Calculated properties

Q: What does DFT-r2SCAN give for O-vacancy defect near the interface of an amorphous Al$_2$O$_3$ film on amorphous SiO$_2$ (d = 4.4 Å from interface 1 into a-Al$_2$O$_3$, local coordination 3 × Al) (remark: one site in one model; a metastable level in HSE06; includes a wider rearrangement of the stack; the same calculation in HSE06 missed its lab check)?
A: The ε(+1/0) − E$_{VBM}$, a-Al$_2$O$_3$ is 2.69 eV.